Computed values

rev-vdW-DF2 predicts that solid Fe(C11H16N)2 (C11H16N has SMILES c1cc[c-](CN2CCCCC2)c1) (molecular crystal, space group P21/c, 2 formula units per primitive cell) (remark: this method missed its lab check on differences between like compounds; probably too high, as the crystal has no thermal expansion or disorder; a very soft mode may overstate the entropy and pressure) has a sublimation entropy at 298 K and 1 bar of 250 J/(mol K).